DFT results

Crystal & Space group & Method & Remark & Calculated Eg (direct) [eV] \\
\hline
lithium copper bismuth sulfide (Li2CuBiS4) & I-42m, no. 121 & MS2 & doubtful: the gap is so narrow that the bands may be crossed or inverted & 0.154 \\